Re2Ca2NaCsO10 (space group P21/m, #11) was studied in r²SCAN, where its formation energy per atom equals -2.32 eV atom⁻¹.

Within r²SCAN+rVV10, TcHg10PbSe4S8 (space group P1, #1) is found to have a formation energy per atom of -0.19 eV atom⁻¹.

B2Po2O7 (space group C2/m, #12) was studied in GGA-PBEsol, where its formation energy per atom equals -1.60 eV atom⁻¹.

GaZnPS (space group Pmn21, #31) was studied in r²SCAN, where its formation energy per atom equals -0.74 eV atom⁻¹.

Within r²SCAN, AgNi2O4 (space group P2/m) is found to have a formation energy per atom of -0.85 eV atom⁻¹.

V4AlMg4LiO10 (space group P21/m, #11) was studied in r²SCAN+U, where its formation energy per atom equals -2.66 eV atom⁻¹.

cubic Sn2K2O3 was studied in r²SCAN, where its formation energy per atom equals -1.59 eV atom⁻¹.

Al6HgZr6C9Sb2 (space group P-3m1, #164) was studied in r²SCAN+rVV10, where its formation energy per atom equals -0.62 eV atom⁻¹.

hafnium tungstate (HfW2O8) (space group P-3m1, #164) was studied in r²SCAN+U, where its formation energy per atom equals -2.61 eV atom⁻¹.

Within r²SCAN+D4, Sb4Te (space group R-3m) is found to have a formation energy per atom of -0.01 eV atom⁻¹.

Within r²SCAN+rVV10, zinc indium selenide (ZnIn2Se4) (space group I-4, #82) is found to have a formation energy per atom of -0.74 eV atom⁻¹.

Mo4Ta8AsSe23 (space group P1, #1) was studied in r²SCAN+rVV10, where its formation energy per atom equals -0.84 eV atom⁻¹.

Mg3Sr3Te2O12 (space group Ia-3d, #230) was studied in r²SCAN+rVV10, where its formation energy per atom equals -2.52 eV atom⁻¹.

Within HSEsol, KCu3Ni3ScP8O28 (space group P2, #3) is found to have a formation energy per atom of -2.17 eV atom⁻¹.

SnZr9Te17 (space group P3m1, #156) was studied in r²SCAN, where its formation energy per atom equals -0.97 eV atom⁻¹.

antifluorite dirubidium selenide (space group Fm-3m, #225) was studied in r²SCAN+rVV10, where its formation energy per atom equals -1.26 eV atom⁻¹.

Cu2AgO4 (space group C2/m, #12) was studied in r²SCAN, where its formation energy per atom equals -0.32 eV atom⁻¹.

Hf4Au3K5O12 (space group P-62m, #189) was studied in r²SCAN, where its formation energy per atom equals -2.45 eV atom⁻¹.

Al2Ca3F12 (space group Ia-3d, #230) was studied in r²SCAN+rVV10, where its formation energy per atom equals -4.05 eV atom⁻¹.

Na16Si7O24 (space group P1, #1) was studied in HSE06, where its formation energy per atom equals -2.20 eV atom⁻¹.

Within optB86b-vdW, delafossite CuLaO2 (space group R-3m, #166) is found to have a formation energy per atom of -2.43 eV atom⁻¹.

trivanadium heptaoxide (V3O7) (space group P21/c, #14) was studied in r²SCAN+D4, where its formation energy per atom equals -2.53 eV atom⁻¹. Experiment gives V3O7 (C2/c) a formation enthalpy of -2327.9 kJ/mol (298 K).

Within GGA-PBEsol, Hf3AgB4Bi2 (space group P-6m2, #187) is found to have a formation energy per atom of -0.59 eV atom⁻¹.

Na3ScCl6 (space group P-31c) (no spin) was studied in r²SCAN+rVV10, where its formation energy per atom equals -2.28 eV atom⁻¹.